- ferroelectric NaNO2: BLYP (remark: the highest of several in any direction) wavenumber of the LO mode at the zone centre 1284 1/cm
- powellite (CaMoO4): BLYP (remark: the highest of several in any direction) wavenumber of the LO mode at the zone centre 867 1/cm